Simulation summary

Task: estimate the r2SCAN with HSE06 band edges result for Ni in an interstitial position in anosovite-type Ta3N5 (dopant-favourable growth limit, μ_Ni − μ_Ni(elemental) = 0 eV) (remark: a lower state may be missing; not checked against measurements).
Answer: E_form at the VBM (q = +4) -2.22 eV, E_form at the VBM (q = +3) -2.21 eV, E_form at the VBM (q = +2) -1.77 eV, E_form at the VBM (q = +1) -0.75 eV, E_form at the VBM (q = 0) 0.99 eV and E_form (EF at midgap) 0.38 eV

Q: What does r2SCAN with HSE06 band edges give for a C atom occupying a Ga lattice site in α-Ga2O3 (growth conditions chosen to minimise the dopant's formation energy, chemical potentials of 0 eV (C) and -2.11 eV (Ga) referenced to the elements) (remark: not checked against measurements)?
A: The E_form at the VBM (q = +1) is -0.71 eV, the E_form at the VBM (q = -1) is 9.16 eV and the E_form (EF at midgap) is 1.61 eV.

Q: What does DFT-HSE06 give for N in an interstitial position in 2H-MoSe2 (atoms exchanged with reservoirs of the pure elements) (remark: not converged with the cell's size; a lower state may be missing; not checked against measurements)?
A: The E_form at the VBM (q = +1) is 2.84 eV.

Task: estimate the r2SCAN with HSE06 band edges result for a Gd atom occupying a Zr lattice site in HfZrO4 in Cmmm (growth conditions chosen to minimise the dopant's formation energy, chemical potentials of -7.92 eV (Gd) and -9.04 eV (Zr) referenced to the elements) (remark: the host itself is unstable; the chemical potentials are unsure; the guest's 4f shell is frozen; not checked against measurements).
Answer: E_form at the VBM (q = +1) 2.35 eV, E_form at the VBM (q = -1) 2.75 eV and E_form (EF at midgap) 0.10 eV

Q: What does r2SCAN with HSE06 band edges give for Cl on C's site in C in Fd-3m (in the growth that favours it most, with chemical potentials relative to the elements of -1.2 eV for Cl and 0.12 eV for C) (remark: an unsure finite-size correction; not checked against measurements)?
A: The E_form at the VBM (q = +3) is 12.33 eV and the E_form at the VBM (q = +2) is 12.25 eV.

Q: What does r2SCAN with HSE06 band edges give for As in an interstitial position in zinc-blende CdS in F-43m (dopant-favourable growth limit, μ_As − μ_As(elemental) = 0 eV) (remark: a lower state may be missing; the guest may have taken a host atom's site; not checked against measurements)?
A: The E_form at the VBM (q = -1) is 4.89 eV.

Q: What does DFT-HSE06 give for interstitial B in wurtzite AlN in P63mc (with the pure elements as reservoirs) (remark: a lower state may be missing; not checked against measurements)?
A: The E_form at the VBM (q = -1) is 10.86 eV, the E_form at the VBM (q = -2) is 15.81 eV and the E_form at the VBM (q = -3) is 21.11 eV.

Task: estimate the r2SCAN with HSE06 band edges result for Hf on Sc's site in ScAl7N8 in Cm (an ordered alloy, in the growth that favours it most, with chemical potentials relative to the elements of -3.52 eV for Hf and -3.33 eV for Sc) (remark: the host itself is unstable; the chemical potentials are unsure; not checked against measurements).
Answer: E_form at the VBM (q = +1) -2.37 eV, E_form at the VBM (q = -1) 8.13 eV, E_form at the VBM (q = -2) 14.05 eV and E_form (EF at midgap) 0.31 eV

Q: What does r2SCAN with HSE06 band edges give for interstitial Cr in ZnInGaO4 in R3m (in the growth that favours it most, with chemical potentials relative to the elements of -1.77 eV for Cr) (remark: a lower state may be missing; the defect may not keep this charge in a larger cell; an unsure finite-size correction; not checked against measurements)?
A: The E_form at the VBM (q = +6) is -5.16 eV.

Task: estimate the r2SCAN with HSE06 band edges result for Ru in an interstitial position in ceria (CeO2) (dopant-favourable growth limit, μ_Ru − μ_Ru(elemental) = 0 eV) (remark: a lower state may be missing; not checked against measurements).
Answer: E_form at the VBM (q = +3) -4.37 eV and E_form at the VBM (q = +2) -2.16 eV

Task: estimate the r2SCAN with HSE06 band edges result for a Ge atom occupying an In lattice site in InAl7N8 in Cm (ordered alloy phase, chemical potential of germanium set to -0.1 eV and of indium to 0 eV, measured from their elemental values) (remark: not checked against measurements).
Answer: E_form at the VBM (q = +1) -3.46 eV, E_form at the VBM (q = -1) 5.96 eV and E_form (EF at midgap) -1.20 eV

Task: estimate the r2SCAN+rVV10 with HSE06 band edges + a hydrogenic model with r2SCAN's band mass result for C on Te's site in rhombohedral Sb2Te3 in R-3m (on the 6c site with 3 Sb neighbours at a mean 3.00 Å, in the growth that favours it most, with chemical potentials relative to the elements of 0 eV for C and -0.22 eV for Te) (remark: an unsure finite-size correction; not checked against measurements).
Answer: E_form at the VBM (q = 0) 3.85 eV and E_form at the VBM (q = -1) 3.85 eV

Q: What does r2SCAN with HSE06 band edges give for B in an interstitial position in wurtzite BeO (dopant-favourable growth limit, μ_B − μ_B(elemental) = 0 eV) (remark: a lower state may be missing; not checked against measurements)?
A: The E_form at the VBM (q = +2) is -1.01 eV, the E_form at the VBM (q = +1) is 3.52 eV, the E_form at the VBM (q = 0) is 8.99 eV, the E_form at the VBM (q = -1) is 15.84 eV, the E_form at the VBM (q = -2) is 23.39 eV and the E_form (EF at midgap) is 8.30 eV.

Task: estimate the r2SCAN with HSE06 band edges result for a Cu atom occupying a Ti lattice site in rutile TiO2 in P42/mnm (growth conditions chosen to minimise the dopant's formation energy, chemical potentials of -0.47 eV (Cu) and -7.76 eV (Ti) referenced to the elements) (remark: not checked against measurements).
Answer: E_form at the VBM (q = -1) 3.07 eV, E_form at the VBM (q = -2) 4.45 eV, E_form at the VBM (q = -3) 6.85 eV and E_form (EF at midgap) 1.07 eV

Q: What does r2SCAN with HSE06 band edges give for a Ce atom occupying an In lattice site in cubic In2O3 (24d Wyckoff site, 6 O neighbors at an average of 2.19 Å, most favourable growth conditions, Δμ_Ce = -5.03 eV and Δμ_In = -0.02 eV relative to the elemental phases) (remark: not checked against measurements)?
A: The E_form at the VBM (q = +1) is -1.96 eV and the E_form (EF at midgap) is -0.66 eV.

Task: estimate the r2SCAN+rVV10 with HSE06 band edges result for a Re atom occupying a Zn lattice site in zinc-blende ZnTe (growth conditions chosen to minimise the dopant's formation energy, chemical potentials of 0 eV (Re) and -0.82 eV (Zn) referenced to the elements) (remark: not checked against measurements).
Answer: E_form at the VBM (q = +2) 2.57 eV, E_form at the VBM (q = +1) 2.67 eV, E_form at the VBM (q = 0) 3.83 eV, E_form at the VBM (q = -1) 5.68 eV, E_form at the VBM (q = -2) 7.65 eV and E_form at the VBM (q = -3) 10.33 eV